Simulation summary

Calculations on In2PaBr6 (space group P21/c) with r²SCAN+rVV10 yield a distance to the next valence band of its spin of 0.00 eV and a distance to the valence top of the other spin of 1.32 eV. Calculations on CoK2SiO4 (space group No. 29) with r²SCAN+U yield a distance to the next valence band of its spin of 0.00 eV. With r2SCAN meta-GGA, we obtain for PuFeLiO6 (space group No. 102) a distance to the next valence band of its spin of 0.00 eV. Calculations on szmikite (MnSO4·H2O) with r²SCAN+U yield a distance to the next valence band of its spin of 0.24 eV.